With DFT (PBEsol), we obtain for orthorhombic Al3Zn3Ta2 (No. 47) a density of states within about 0.2 eV of the Fermi level of 0.330 states/eV per atom.
With hybrid DFT (HSE06), we obtain for rhombohedral Zn4BeS3Se2 (No. 160) a mean electron effective mass of 0.19 m_e.
With PBEsol+D3(BJ), we obtain for rhombohedral perovskite AlLaO3 (+2.4% shear, axes [1-100] and [11-20]) a mean electron effective mass of 0.63 m_e.
Calculations on tetragonal Ga2In (No. 139) (uniaxial [100] strain of +3%, laterally clamped) with DFT (LDA) (remark: doubtful: the k-mesh, or the interpolation on it, may be too coarse) yield a density of states within about 0.2 eV of the Fermi level of 0.395 states/eV per atom and a mean Fermi velocity of 11.29 10⁵ m/s.
With rev-vdW-DF2, we obtain for HfZrCu2Ga2 (P-6m2) (P-6m2 order with 25% unlike pairs) (remark: doubtful: it includes the strain energy of another functional's geometry) an energy relative to the P-6m2 order with 50% unlike pairs of -11.92 meV/atom.
With WC, we obtain for tetragonal Ga2Ni12WTa (No. 139) a density of states within about 0.4 eV of the Fermi level of 0.559 states/eV per atom.
Calculations on orthorhombic Mo2Re2TaTi (No. 44) with DFT (LDA) yield a density of states within about 0.2 eV of the Fermi level of 1.154 states/eV per atom.
With TASK, we obtain for TiSn3O8 (Immm) (+2% biaxial strain in the (001) plane) a computed band gap of 2.82 eV.